Simulation summary

Within r2SCAN, AuHf4N3 (P63/mmc) is found to have an average atomic basin volume of gold from Bader analysis of 24.9 Å³, an average atomic basin volume of hafnium from Bader analysis of 12.1 Å³ and an average atomic basin volume of nitrogen from Bader analysis of 12.1 Å³.
CuIrTeO6 (C2/c) was studied in r2SCAN+U, where its average atomic basin volume of copper from Bader analysis equals 9.9 Å³, its average atomic basin volume of iridium from Bader analysis equals 12.0 Å³, its average atomic basin volume of tellurium from Bader analysis equals 9.1 Å³ and its average atomic basin volume of oxygen from Bader analysis equals 11.8 Å³.
Within r2SCAN, Pd6PtAu (C2/m) is found to have an average atomic basin volume of palladium from Bader analysis of 14.7 Å³, an average atomic basin volume of platinum from Bader analysis of 16.9 Å³ and an average atomic basin volume of gold from Bader analysis of 17.2 Å³.
ScZn11Ge (C2/m) was studied in r2SCAN, where its average atomic basin volume of scandium from Bader analysis equals 13.2 Å³, its average atomic basin volume of zinc from Bader analysis equals 15.0 Å³ and its average atomic basin volume of germanium from Bader analysis equals 19.1 Å³.
Within r2SCAN, Ni2Se3 (R-3c) is found to have an average atomic basin volume of nickel from Bader analysis of 10.8 Å³ and an average atomic basin volume of selenium from Bader analysis of 21.7 Å³.
Within r2SCAN+U, BaYMn2O5 (P4/mmm) is found to have an average atomic basin volume of barium from Bader analysis of 22.2 Å³, an average atomic basin volume of yttrium from Bader analysis of 12.1 Å³, an average atomic basin volume of manganese from Bader analysis of 9.4 Å³ and an average atomic basin volume of oxygen from Bader analysis of 12.9 Å³.
Ti6MoIn5 (C2/m) was studied in r2SCAN, where its average atomic basin volume of titanium from Bader analysis equals 13.1 Å³, its average atomic basin volume of molybdenum from Bader analysis equals 23.7 Å³ and its average atomic basin volume of indium from Bader analysis equals 24.1 Å³.
Cr4RhIr (F-43m) was studied in r2SCAN, where its average atomic basin volume of chromium from Bader analysis equals 9.6 Å³, its average atomic basin volume of rhodium from Bader analysis equals 15.8 Å³ and its average atomic basin volume of iridium from Bader analysis equals 18.6 Å³.